DFT results

triclinic TiTeSe4O12 (P-1, no. 2) was studied in LDA (remark: doubtful: it includes the strain energy of another functional's geometry), where its E_mix (ref. TeSe2O6 and TiSe2O6, both P21/c) equals 0.039 meV per atom.